Calculated properties

1. melt-quenched amorphous InGaZnO<sub>4</sub> (quench rate 270 K/ps), O atom (neighbours Ga at 1.88 Å (which has 3 O), Zn at 2.07 Å (4 O), In at 2.34 Å (6 O), In at 2.39 Å (5 O); 2.88 Å from the defect) at an O vacancy holding one H (charge +1; as H on metal; the missing O was bonded to 1 In and 2 Ga; nearest metals Ga at 1.8 Å, Ga at 2.0 Å, In at 2.5 Å, In at 3.2 Å and Zn at 3.2 Å): HSE06 ΔSCF on r²SCAN geometries (remark: not checked against measurements; a learned potential made the glass; includes a lasting rearrangement of the glass; without the cell's charged background, about 0.2 eV higher per unit of positive charge) ΔBE(O 1s) relative to the O mean in the defect-free film 0.48 eV